Computed values

## LuYN$_{2}$ (R$\bar{3}$m, rhombohedral)
r2SCAN meta-GGA results
mean electron effective mass: 0.20 m_e

## Na4PdGeO6 (C2)
r2SCAN meta-GGA results
electrons per atom (filled shells, Pd 4d): 8.0
band centre from the valence band top (filled shells, Pd 4d): -3.32 eV
electrons per atom (filled shells, Ge 4s): 0.7
band centre from the valence band top (filled shells, Ge 4s): -7.10 eV
electrons per atom (filled shells, Ge 4p): 0.9
band centre from the valence band top (filled shells, Ge 4p): -4.20 eV